First-principles data

[r²SCAN] Mo2FeCo3 [P6_3/mmc]: theoretical energy gap = 0.0 eV